Formula, Case, Functional, Remark, Result
amorphous SiO2 with 4.1 F per nm², "(dimethylamino)trimethylsilane adsorbed, 1.45 nm² cell, gas at 10 Pa", transition-state theory on ωB97M-V//r2SCAN+rVV10, not checked against measurements; one patch of a glass that a learned potential made; the slab has a lower form, "log10(equilibrium coverage) of the molecularly adsorbed species at 250 °C, as a fraction of sites and with reactions neglected -7.8"
clean W(110), "MoO2Cl2 adsorbed on a full inhibitor layer of butanal (bound by butanal → C4H7O* + ½ H2; 4.0 per nm²), less one molecule per cell,, A = 1.48 nm², P = 10 Pa", transition-state theory on r2SCAN+rVV10, not checked against measurements; with estimated vibrations, "log10(equilibrium coverage) of the molecularly adsorbed species at 400 °C, as a fraction of sites and with reactions neglected 0.0"
a-Si₃N₄ with an areal density of 4.3 per nm² for NH₂ and 4.3 per nm² for NH, "MoCl5 adsorbed on a full inhibitor layer of HCOOH (bound by HCOOH + NH2* → CHO2* + NH3; 4.3 per nm²), less one molecule per cell,, A = 1.16 nm², P = 10 Pa", transition-state theory on HSE06-D3(BJ)//r2SCAN+rVV10, not checked against measurements; one patch of a glass that a learned potential made; the slab has a lower form; with estimated vibrations, "log10(equilibrium coverage) of the molecularly adsorbed species at 400 °C, as a fraction of sites and with reactions neglected -3.4"
bare Ru(0001), "(benzene)(1,3-cyclohexadiene)ruthenium adsorbed on a full inhibitor layer of acetic acid (bound by AcOH → C2H3O2* + ½ H2; 7.6 per nm²), 1.57 nm² cell, gas at 10 Pa", transition-state theory on rev-vdW-DF2//r2SCAN+rVV10, not checked against measurements; with estimated vibrations, "log10(equilibrium coverage) of the molecularly adsorbed species at 250 °C, as a fraction of sites and with reactions neglected -11.5"